First-principles data

Y4N2Po3 [C2/m, No. 12]; r2SCAN meta-GGA; calculated density 6.89 g/cm3; energy relative to competing phases 49 meV per atom; cohesive energy per atom 5.20 eV per atom
TaHf9TlO21 [P-1, No. 2]; r2SCAN meta-GGA; calculated density 9.91 g/cm3; energy relative to competing phases 58 meV per atom; cohesive energy per atom 7.50 eV per atom
SnHf3O8 [P-1, No. 2]; r2SCAN meta-GGA; calculated density 9.34 g/cm3; energy relative to competing phases 42 meV per atom; cohesive energy per atom 7.05 eV per atom
B23C18N23 [P-6m2]; r2SCAN meta-GGA; calculated density 2.20 g/cm3; energy relative to competing phases 4 meV per atom; cohesive energy per atom 7.06 eV per atom; DOS(EF) 0.00 per eV per atom
SrTa2O6 (strontium metatantalate) [P4/m, No. 83]; r2SCAN meta-GGA; calculated density 7.45 g/cm3; energy relative to competing phases 50 meV per atom; cohesive energy per atom 7.11 eV per atom
AlFe11Y [P4/nmm, No. 129]; r2SCAN meta-GGA; calculated density 6.80 g/cm3; energy relative to competing phases 36 meV per atom; cohesive energy per atom 4.58 eV per atom; DOS(EF) 0.72 per eV per atom
Zr3ScC2 [P-3m1, No. 164]; r2SCAN meta-GGA; calculated density 5.44 g/cm3; energy relative to competing phases 47 meV per atom; cohesive energy per atom 6.75 eV per atom; DOS(EF) 0.44 per eV per atom
Al3FeZr2 [R-3m, No. 166]; r2SCAN meta-GGA; calculated density 5.20 g/cm3; energy relative to competing phases 6 meV per atom; cohesive energy per atom 4.97 eV per atom; DOS(EF) 0.74 per eV per atom
Ba5La3Sb6 [P1]; r²SCAN+rVV10; calculated density 5.83 g/cm3; energy relative to competing phases 23 meV per atom; cohesive energy per atom 4.26 eV per atom; DOS(EF) 0.54 per eV per atom
Si39C41 [Pm, No. 6]; r2SCAN meta-GGA; calculated density 3.23 g/cm3; energy relative to competing phases 40 meV per atom; cohesive energy per atom 6.43 eV per atom
Hg2AlBr2Cl3 [P21]; r²SCAN+rVV10; calculated density 4.97 g/cm3; energy relative to competing phases 44 meV per atom; cohesive energy per atom 2.65 eV per atom
Ag2Ge13O24 [Pm, No. 6]; r2SCAN meta-GGA; calculated density 6.36 g/cm3; energy relative to competing phases 29 meV per atom; cohesive energy per atom 4.84 eV per atom; DOS(EF) 0.03 per eV per atom